Computed values

formula	system	method	remark	unrelaxed removal energy of neutral SiF (all atoms fixed) [eV]
Si(111) with singly terminated top-layer atoms (0.9 per nm² carrying F instead of H, any others keeping H)	recoil ejection of SiF from the surface, kick along the outward normal to the group SiF as a whole, which has 3 Si-Si bonds to the surface and whose Si lies 1.63 Å below the highest atom, 1.15 nm² cell at 0 K	RPBE on r2SCAN geometries	the same calculation in r2SCAN missed its lab check on differences between elements' cohesive energies	5.39